* c-boron nitride, (Mg_B–H_i) defect complex: HSE06 metastable transition level above valence band (0/-1) 5.53 eV, metastable transition level below conduction band (0/-1) 0.27 eV, metastable transition level above valence band (-1/-2) 4.05 eV, metastable transition level below conduction band (-1/-2) 1.74 eV
* CsSmMnSe3 (space group Cmcm), (010) surface, ending in Cs over 2 Se: r²SCAN+rVV10 (remark: 4f moments left out) moment within spheres of topmost atoms (Mn) 4.21 μB